Computed values

compound & symmetry & method & formation energy from the elements [eV/atom] \\
\hline
Zr2IBr3 & P-6m2 & r2SCAN+rVV10 & -1.37 \\
hexagonal LiOs$_{2}$B & P6$_{3}$/mmc, no. 194 & DFT (r2SCAN) & 0.20 \\